Task: estimate the r²SCAN result for a (V_O + 2F) defect near the interface of Si4O5N2 with the Si(001) substrate (1.5 Å from interface 1 on the amorphous Si4O5N2 side) (remark: one site in one model; not checked against measurements).
Answer: binding energy (positive if bound) relative to 2 separate atoms of interstitial F 4.7 Å into the amorphous Si4O5N2 (Fermi level at the VBM of Si) 3.33 eV, binding energy (positive if bound) relative to 2 separate atoms of interstitial F 4.7 Å into the amorphous Si4O5N2 (Fermi level at mid-gap of Si) 2.57 eV and binding energy (positive if bound) relative to 2 separate atoms of interstitial F 4.7 Å into the amorphous Si4O5N2 (Fermi level at the CBM of Si) 1.82 eV